First-principles data

Formula	Space group	Method	Spin Hall conductivity (HSE06) [ħ/e S/cm]	Collinear spin Hall conductivity from HSE06 with spins parallel to the spin current [ħ/e S/cm]
Rh₃ZnAl₂	P4/mmm	HSE06, intrinsic part, bands filled at 300 K	164	24
BaZn₂Bi₂	I4/mmm	HSE06, intrinsic part, bands filled at 300 K	21	166
Au₄Si	I4̄2m	HSE06, intrinsic part, bands filled at 300 K	171	41